First-principles data

An In atom (neighbours O at 2.03, 2.17, 2.25 and 2.33 Å; nearest metal In at 2.99 Å; 2.25 Å from the defect) with the most spin in its sphere at an O vacancy holding one H (charge 0; as H on metal; the missing O was bonded to 2 In and 2 Zn; nearest metals In at 1.8 Å, In at 2.2 Å, Zn at 2.3 Å, Zn at 2.5 Å and Ga at 4.0 Å) in reduced-density amorphous InGaZnO4 (ρ = 5.24 g cm⁻³) was studied in HSE06 on r²SCAN geometries (remark: not checked against measurements; a learned potential made the glass; this method's Ga and In couplings were 30 to 70% too small in two measured radicals; the isotropic part lacks core polarization; this form is never the stable one in HSE06), where its Fermi contact term for ¹¹⁵In equals 4320 MHz, its A_min(¹¹⁵In) (hyperfine principal value of smallest magnitude) equals 4242 MHz, its intermediate-magnitude principal value of the ¹¹⁵In hyperfine tensor equals 4249 MHz and its principal value of A(¹¹⁵In) with the largest magnitude equals 4468 MHz.